Relaxed structures from a DFT study of Fe on Si's site at the perfect 60° dislocation in Si (Fd-3m)

They can include metastable forms and reference structures, such as a clean host or a free molecule. Learned potentials proposed many of the starting structures, and made any amorphous part.

The defect in the dipole's cell (FeSi575, charge +2, net moment 2 μB), relaxed in r2SCAN:
576
Lattice="18.2425 -18.9558 -1.0481 21.6862 18.9558 0.6063 0 0 15.3992" pbc="T T T"
Si 17.627 -2.76 -0.063
Si 23.796 -0.432 -0.141
Si 25.927 0.406 -0.119
Si 19.809 -16.203 -0.003
Si 15.402 -15.434 0.017
Si 22.096 -15.402 0.014
Si 20.044 -6.729 0.048
Si 15.472 -3.596 -0.001
Si 22.098 -3.573 -0.026
Si 24.307 -2.76 0.003
Si 15.616 -13.086 0.114
Si 22.269 -13.034 0.065
Si 17.827 -12.258 0.074
Si 24.545 -12.27 0.11
Si 17.883 -9.897 0.097
Si 24.593 -9.875 0.109
Si 20.095 -9.093 0.076
Si 13.495 -6.835 0.135
Si 26.843 -6.649 0.13
Si 15.639 -5.951 0.076
Si 22.256 -5.936 0.052
Si 11.296 -3.172 0.135
Si 13.532 -9.155 0.161
Si 26.85 -9.075 0.172
Si 29.095 -5.757 0.198
Si 29.093 -3.302 0.16
Si 11.331 -9.89 0.33
Si 31.528 -2.625 0.349
Si 10.892 -0.923 0.326
Si 32.193 -0.307 0.437
Si 9.127 -6.144 0.468
Si 38.785 -0.427 0.502
Si 34.467 0.403 0.499
Si 6.914 -6.797 0.592
Si 9.144 -3.859 0.586
Si 34.837 2.751 0.648
Si 4.995 -2.743 0.751
Si 30.724 3.827 0.884
Si 33.005 6.76 0.861
Si 5.433 -0.407 0.962
Si 7.707 0.316 1.034
Si 1.135 0.408 0.964
Si 30.79 6.112 0.99
Si 8.399 2.624 1.131
Si 28.601 9.851 1.117
Si 10.846 3.294 1.345
Si 10.843 5.746 1.3
Si 26.485 6.718 1.267
Si 13.089 9.06 1.321
Si 26.422 9.06 1.271
Si 24.308 13.06 1.34
Si 29.039 0.848 1.407
Si 28.602 3.103 1.438
Si 17.683 5.911 1.442
Si 24.311 5.916 1.402
Si 13.098 6.635 1.367
Si 19.898 6.703 1.44
Si 19.842 9.069 1.405
Si 15.346 9.86 1.379
Si 22.055 9.87 1.376
Si 22.101 12.232 1.393
Si 15.39 12.256 1.374
Si 17.665 13.018 1.412
Si 24.465 15.414 1.416
Si 15.631 2.728 1.504
Si 17.845 3.545 1.528
Si 24.47 3.568 1.517
Si 17.829 15.388 1.457
Si 20.115 16.184 1.469
Si 22.316 2.736 1.569
Si 13.977 -0.451 1.673
Si 20.528 -0.419 1.747
Si 16.119 0.391 1.67
Si 27.133 -0.339 1.846
Si 22.704 0.392 1.769
Si 16.471 -16.235 1.926
Si 18.721 -15.405 1.92
Si 18.751 -3.57 1.88
Si 14.376 -2.801 1.917
Si 20.939 -2.767 1.877
Si 18.918 -13.044 1.989
Si 14.568 -12.264 2.05
Si 21.159 -12.244 1.989
Si 21.214 -9.875 2.002
Si 16.792 -9.1 2.026
Si 23.453 -9.088 2.023
Si 16.735 -6.745 2.004
Si 23.414 -6.71 1.99
Si 18.921 -5.932 1.964
Si 25.649 -5.899 2.033
Si 12.361 -3.903 2.041
Si 25.532 -3.519 1.961
Si 27.774 -2.638 2.031
Si 14.607 -9.927 2.083
Si 27.975 -9.921 2.116
Si 30.229 -6.621 2.144
Si 12.435 -6.185 2.111
Si 32.519 -5.879 2.245
Si 10.234 -9.162 2.291
Si 32.638 -3.49 2.279
Si 34.983 -2.76 2.34
Si 31.214 0.679 2.327
Si 10.229 -6.863 2.357
Si 35.481 -0.425 2.421
Si 37.75 0.378 2.439
Si 5.868 -5.968 2.536
Si 8.129 -2.947 2.542
Si 5.943 -3.641 2.645
Si 33.938 3.613 2.641
Si 31.74 2.93 2.728
Si 10.847 -0.888 2.771
Si 34.049 5.941 2.756
Si 2.185 -0.399 2.89
Si 4.471 0.408 2.928
Si 8.567 -0.664 2.954
Si 4.947 2.745 2.987
Si 29.707 6.828 2.961
Si 29.695 9.129 3.025
Si 7.295 3.469 3.056
Si 7.419 5.859 3.092
Si 27.542 6.042 3.241
Si 9.709 6.6 3.2
Si 11.964 9.902 3.228
Si 25.328 9.894 3.192
Si 25.356 12.231 3.24
Si 12.155 2.63 3.326
Si 14.291 5.878 3.314
Si 23.205 6.718 3.324
Si 16.486 9.07 3.314
Si 23.145 9.072 3.294
Si 18.726 9.854 3.329
Si 18.775 12.225 3.335
Si 21.016 13.023 3.327
Si 14.408 3.496 3.395
Si 27.625 3.728 3.431
Si 21.017 5.91 3.372
Si 16.528 6.689 3.354
Si 21.192 15.386 3.385
Si 23.435 16.216 3.364
Si 12.694 0.312 3.502
Si 18.999 2.747 3.481
Si 25.547 2.782 3.473
Si 21.186 3.551 3.473
Si 17.219 -0.42 3.64
Si 19.385 0.398 3.643
Si 23.897 -0.403 3.723
Si 19.801 -16.2 3.838
Si 15.483 -3.598 3.845
Si 22.103 -3.56 3.824
Si 11.221 -2.988 3.847
Si 17.634 -2.764 3.795
Si 26.057 0.47 3.754
Si 15.457 -15.436 3.878
Si 22.087 -15.397 3.858
Si 22.266 -13.031 3.913
Si 17.835 -12.256 3.923
Si 17.887 -9.893 3.946
Si 20.099 -9.089 3.925
Si 20.047 -6.722 3.895
Si 15.641 -5.954 3.933
Si 22.262 -5.928 3.901
Si 24.32 -2.749 3.856
Si 15.626 -13.081 3.956
Si 24.541 -12.269 3.957
Si 24.591 -9.877 3.958
Si 13.543 -9.181 4.039
Si 26.848 -9.08 4.022
Si 13.511 -6.87 4.04
Si 26.838 -6.657 3.98
Si 29.091 -5.771 4.045
Si 29.079 -3.325 4.003
Si 11.337 -9.905 4.183
Si 31.509 -2.656 4.196
Si 32.094 -0.331 4.246
Si 9.139 -6.089 4.306
Si 34.419 0.399 4.333
Si 6.925 -6.752 4.436
Si 9.139 -3.793 4.411
Si 38.795 -0.431 4.354
Si 34.919 2.728 4.53
Si 5.017 -2.744 4.612
Si 30.793 3.781 4.728
Si 33.012 6.743 4.714
Si 1.123 0.412 4.807
Si 30.799 6.078 4.843
Si 5.53 -0.418 4.851
Si 7.874 0.296 4.97
Si 8.43 2.631 4.991
Si 28.6 9.897 4.968
Si 26.422 6.865 5.122
Si 26.394 9.172 5.122
Si 10.859 3.302 5.203
Si 10.849 5.751 5.154
Si 13.102 6.637 5.218
Si 13.091 9.061 5.172
Si 15.348 9.859 5.23
Si 22.058 9.871 5.228
Si 22.103 12.234 5.245
Si 15.394 12.252 5.225
Si 24.316 13.049 5.191
Si 28.726 2.975 5.345
Si 17.684 5.909 5.296
Si 24.298 5.938 5.255
Si 19.9 6.701 5.296
Si 19.844 9.069 5.257
Si 17.668 13.014 5.261
Si 17.835 15.381 5.307
Si 24.479 15.409 5.273
Si 20.117 16.181 5.317
Si 15.626 2.731 5.358
Si 22.303 2.75 5.42
Si 17.848 3.541 5.391
Si 24.45 3.583 5.379
Si 13.846 -0.493 5.499
Si 16.016 0.381 5.509
Si 20.544 -0.414 5.582
Si 22.707 0.405 5.59
Si 18.757 -3.569 5.735
Si 20.944 -2.762 5.729
Si 27.238 -0.33 5.724
Si 16.505 -16.239 5.789
Si 18.744 -15.407 5.78
Si 18.922 -13.044 5.841
Si 21.162 -12.243 5.841
Si 23.416 -6.707 5.841
Si 18.932 -5.929 5.816
Si 12.29 -3.73 5.804
Si 25.539 -3.513 5.812
Si 14.38 -2.802 5.756
Si 14.594 -12.273 5.904
Si 14.631 -9.946 5.942
Si 21.216 -9.873 5.853
Si 16.803 -9.094 5.877
Si 23.455 -9.087 5.874
Si 16.747 -6.738 5.855
Si 12.39 -6.054 5.926
Si 25.651 -5.896 5.885
Si 27.788 -2.646 5.881
Si 27.975 -9.919 5.967
Si 30.23 -6.62 5.996
Si 10.243 -9.136 6.127
Si 32.521 -5.881 6.095
Si 32.642 -3.494 6.128
Si 10.224 -6.835 6.195
Si 34.987 -2.765 6.186
Si 31.368 0.646 6.233
Si 35.472 -0.43 6.251
Si 37.752 0.377 6.282
Si 5.882 -5.946 6.393
Si 8.19 -2.94 6.416
Si 29.089 0.879 6.418
Si 5.986 -3.619 6.508
Si 34.004 3.626 6.497
Si 31.823 2.932 6.578
Si 34.076 5.951 6.607
Si 2.16 -0.398 6.723
Si 4.428 0.416 6.739
Si 4.937 2.749 6.829
Si 29.712 6.859 6.788
Si 8.769 -0.715 6.911
Si 7.29 3.481 6.897
Si 7.415 5.867 6.938
Si 29.704 9.157 6.859
Si 27.509 6.181 7.041
Si 9.707 6.605 7.05
Si 27.587 3.903 7.132
Si 11.965 9.903 7.079
Si 25.329 9.918 7.079
Si 25.365 12.252 7.11
Si 12.156 2.601 7.184
Si 14.401 3.489 7.248
Si 14.289 5.873 7.166
Si 21.027 5.914 7.231
Si 16.525 6.687 7.206
Si 23.212 6.725 7.187
Si 16.485 9.068 7.165
Si 23.149 9.081 7.152
Si 18.725 9.855 7.18
Si 18.773 12.225 7.187
Si 21.014 13.023 7.178
Si 21.184 15.385 7.236
Si 23.423 16.214 7.208
Si 19.026 2.753 7.344
Si 25.58 2.795 7.3
Si 12.757 0.289 7.426
Si 21.223 3.555 7.35
Si 17.225 -0.411 7.459
Si 19.406 0.402 7.48
Si 17.631 -2.754 7.64
Si 23.829 -0.401 7.551
Si 25.97 0.443 7.557
Si 19.807 -16.205 7.703
Si 15.484 -15.436 7.739
Si 22.095 -15.404 7.717
Si 20.05 -6.72 7.749
Si 15.477 -3.589 7.7
Si 22.108 -3.558 7.675
Si 24.319 -2.739 7.702
Si 15.637 -13.083 7.816
Si 22.268 -13.035 7.767
Si 17.842 -12.252 7.775
Si 24.544 -12.271 7.811
Si 17.891 -9.89 7.798
Si 24.593 -9.876 7.81
Si 20.102 -9.085 7.777
Si 13.503 -6.824 7.834
Si 26.844 -6.65 7.831
Si 15.646 -5.942 7.777
Si 22.263 -5.924 7.753
Si 11.3 -3.163 7.834
Si 13.545 -9.142 7.858
Si 26.85 -9.076 7.873
Si 29.097 -5.762 7.896
Si 29.097 -3.31 7.855
Si 11.346 -9.87 8.024
Si 31.538 -2.644 8.049
Si 10.892 -0.916 8.025
Si 32.225 -0.338 8.148
Si 9.132 -6.129 8.167
Si 38.784 -0.427 8.216
Si 34.498 0.389 8.209
Si 6.915 -6.766 8.29
Si 9.147 -3.847 8.285
Si 34.958 2.723 8.386
Si 4.995 -2.742 8.452
Si 30.805 3.856 8.504
Si 33.031 6.781 8.549
Si 5.43 -0.407 8.662
Si 7.705 0.316 8.733
Si 1.135 0.405 8.671
Si 30.819 6.14 8.67
Si 8.395 2.624 8.83
Si 28.598 9.89 8.813
Si 29.043 0.947 8.859
Si 28.662 3.204 9.03
Si 10.842 3.294 9.044
Si 10.842 5.746 9
Si 26.453 6.831 9.017
Si 13.089 9.06 9.023
Si 26.406 9.145 8.998
Si 24.308 13.061 9.049
Si 17.685 5.914 9.145
Si 24.319 5.935 9.113
Si 13.098 6.635 9.067
Si 19.9 6.707 9.146
Si 19.843 9.071 9.108
Si 15.347 9.859 9.081
Si 22.055 9.874 9.081
Si 22.1 12.235 9.096
Si 15.392 12.254 9.079
Si 17.667 13.017 9.115
Si 24.464 15.415 9.12
Si 15.632 2.731 9.207
Si 17.845 3.548 9.235
Si 17.831 15.387 9.164
Si 20.117 16.184 9.173
Si 22.391 2.76 9.297
Si 24.568 3.591 9.264
Si 13.978 -0.446 9.375
Si 20.558 -0.403 9.449
Si 16.119 0.395 9.373
Si 27.207 -0.283 9.501
Si 22.743 0.412 9.473
Si 18.735 -15.404 9.639
Si 18.761 -3.559 9.582
Si 14.379 -2.794 9.617
Si 20.951 -2.752 9.579
Si 16.492 -16.239 9.664
Si 18.922 -13.042 9.695
Si 14.582 -12.256 9.746
Si 21.162 -12.239 9.692
Si 21.219 -9.869 9.703
Si 16.799 -9.093 9.727
Si 23.458 -9.079 9.724
Si 16.742 -6.738 9.705
Si 23.424 -6.697 9.69
Si 18.928 -5.922 9.665
Si 25.659 -5.88 9.732
Si 12.364 -3.894 9.741
Si 25.552 -3.492 9.658
Si 27.794 -2.602 9.718
Si 14.615 -9.919 9.782
Si 27.975 -9.921 9.817
Si 30.228 -6.619 9.847
Si 12.443 -6.174 9.809
Si 10.249 -9.136 9.982
Si 32.518 -5.88 9.951
Si 32.634 -3.491 9.989
Si 34.979 -2.762 10.047
Si 31.163 0.713 9.956
Si 10.238 -6.842 10.055
Si 35.467 -0.426 10.149
Si 5.868 -5.962 10.243
Si 8.129 -2.945 10.244
Si 37.743 0.378 10.156
Si 5.943 -3.636 10.349
Si 31.799 2.939 10.337
Si 33.989 3.626 10.319
Si 34.064 5.953 10.442
Si 10.845 -0.886 10.471
Si 2.187 -0.4 10.596
Si 4.473 0.407 10.632
Si 29.726 6.896 10.625
Si 8.566 -0.662 10.655
Si 4.946 2.744 10.691
Si 29.708 9.183 10.71
Si 7.295 3.468 10.758
Si 7.418 5.858 10.793
Si 27.581 6.083 10.912
Si 9.709 6.6 10.901
Si 11.964 9.903 10.929
Si 25.324 9.913 10.932
Si 12.152 2.63 11.025
Si 14.29 5.879 11.014
Si 23.21 6.72 11.034
Si 16.485 9.07 11.016
Si 23.146 9.075 11.001
Si 18.725 9.856 11.031
Si 18.776 12.225 11.038
Si 25.353 12.245 10.962
Si 21.017 13.025 11.03
Si 14.402 3.496 11.094
Si 21.022 5.912 11.078
Si 16.527 6.69 11.055
Si 21.192 15.387 11.089
Si 23.436 16.216 11.07
Si 12.691 0.312 11.203
Si 19.014 2.749 11.179
Si 25.774 2.855 11.217
Si 21.206 3.553 11.174
Si 27.927 3.8 11.151
Si 17.226 -0.418 11.338
Si 19.395 0.4 11.34
Si 23.968 -0.364 11.418
Si 26.146 0.524 11.44
Si 15.485 -3.597 11.545
Si 22.124 -3.54 11.524
Si 11.22 -2.988 11.548
Si 17.636 -2.762 11.494
Si 19.808 -16.199 11.553
Si 15.423 -15.435 11.595
Si 22.092 -15.395 11.565
Si 22.268 -13.029 11.615
Si 17.831 -12.255 11.626
Si 17.888 -9.89 11.647
Si 20.102 -9.082 11.626
Si 20.056 -6.713 11.595
Si 15.642 -5.953 11.633
Si 22.272 -5.912 11.6
Si 24.345 -2.719 11.554
Si 15.618 -13.08 11.66
Si 24.543 -12.266 11.657
Si 24.593 -9.873 11.657
Si 13.541 -9.18 11.737
Si 26.849 -9.075 11.721
Si 13.511 -6.869 11.739
Si 26.84 -6.65 11.679
Si 29.088 -5.761 11.744
Si 29.079 -3.309 11.699
Si 11.333 -9.898 11.876
Si 31.49 -2.633 11.892
Si 31.985 -0.281 11.934
Si 9.14 -6.091 12.007
Si 34.348 0.413 12.035
Si 6.925 -6.756 12.141
Si 9.138 -3.794 12.113
Si 38.795 -0.432 12.063
Si 34.868 2.739 12.249
Si 30.687 3.845 12.186
Si 5.019 -2.745 12.318
Si 33.018 6.75 12.397
Si 1.123 0.414 12.511
Si 30.797 6.12 12.503
Si 5.534 -0.42 12.554
Si 7.877 0.295 12.672
Si 8.431 2.63 12.692
Si 28.605 9.893 12.67
Si 26.467 6.808 12.839
Si 26.414 9.129 12.836
Si 10.858 3.301 12.903
Si 10.848 5.751 12.854
Si 13.101 6.637 12.918
Si 13.09 9.062 12.873
Si 15.347 9.859 12.932
Si 22.056 9.871 12.931
Si 22.103 12.233 12.948
Si 15.392 12.253 12.929
Si 24.315 13.055 12.907
Fe 28.889 2.763 13.012
Si 17.681 5.907 12.994
Si 24.32 5.93 12.955
Si 19.897 6.701 12.995
Si 19.842 9.068 12.958
Si 17.666 13.014 12.964
Si 17.832 15.381 13.012
Si 24.48 15.412 12.981
Si 20.115 16.181 13.02
Si 15.62 2.727 13.052
Si 22.348 2.75 13.104
Si 17.842 3.539 13.08
Si 24.51 3.577 13.065
Si 13.844 -0.498 13.196
Si 16.014 0.378 13.204
Si 20.56 -0.413 13.273
Si 22.729 0.404 13.279
Si 18.76 -3.57 13.432
Si 20.948 -2.762 13.425
Si 16.481 -16.234 13.497
Si 18.729 -15.405 13.483
Si 18.918 -13.043 13.543
Si 21.16 -12.241 13.541
Si 23.423 -6.698 13.54
Si 18.93 -5.931 13.515
Si 12.285 -3.739 13.504
Si 25.556 -3.49 13.513
Si 14.375 -2.808 13.455
Si 27.252 -0.275 13.456
Si 14.569 -12.284 13.603
Si 14.618 -9.954 13.642
Si 21.217 -9.87 13.552
Si 16.793 -9.101 13.577
Si 23.458 -9.081 13.573
Si 16.744 -6.743 13.554
Si 12.383 -6.065 13.626
Si 25.66 -5.879 13.584
Si 27.808 -2.607 13.584
Si 27.975 -9.916 13.665
Si 30.227 -6.613 13.694
Si 10.232 -9.159 13.827
Si 32.515 -5.868 13.793
Si 32.63 -3.475 13.824
Si 10.216 -6.854 13.895
Si 34.978 -2.756 13.885
Si 35.44 -0.416 13.941
Si 31.249 0.69 13.943
Si 37.731 0.381 13.977
Si 5.885 -5.957 14.099
Si 8.19 -2.945 14.118
Si 5.987 -3.628 14.212
Si 31.542 2.991 14.215
Si 33.813 3.636 14.154
Si 34.04 5.948 14.305
Si 2.165 -0.396 14.423
Si 4.433 0.418 14.44
Si 28.998 0.922 14.435
Si 4.945 2.75 14.53
Si 29.704 6.809 14.481
Si 8.769 -0.719 14.612
Si 7.295 3.483 14.598
Si 7.418 5.869 14.637
Si 29.695 9.115 14.556
Si 27.563 5.947 14.697
Si 9.709 6.607 14.749
Si 27.684 3.596 14.784
Si 23.151 9.074 14.848
Si 11.964 9.907 14.778
Si 25.34 9.893 14.779
Si 25.37 12.234 14.812
Si 12.155 2.598 14.883
Si 14.4 3.486 14.945
Si 14.287 5.87 14.865
Si 21.026 5.909 14.924
Si 16.523 6.685 14.904
Si 23.215 6.719 14.878
Si 16.483 9.066 14.864
Si 18.722 9.853 14.879
Si 18.772 12.222 14.887
Si 21.012 13.021 14.878
Si 21.185 15.383 14.935
Si 23.422 16.219 14.909
Si 19.015 2.746 15.024
Si 25.565 2.75 15.012
Si 21.209 3.547 15.015
Si 12.756 0.285 15.124
Si 17.222 -0.416 15.151
Si 19.404 0.396 15.167
